DFT results

compound & case & method & remark & defect level (0/-1) above E_V of a-InGa3Zn2O8 [eV] & energy from the 0/-1 transition level up to the amorphous InGa3Zn2O8 CBM [eV] & defect level (0/-1) above E_V of a-HfO2 [eV] & energy from the 0/-1 transition level up to the amorphous HfO2 CBM [eV] \\
\hline
Ga on Hf's site near the interface of amorphous HfO2 on amorphous InGa3Zn2O8 & 1.9 Å into the amorphous HfO2 from interface 1, at a site bonded to 6 O & HSE06 hybrid DFT & one site in one model; a metastable level; this method missed its lab check & 1.53 & 1.33 & 0.98 & 4.57 \\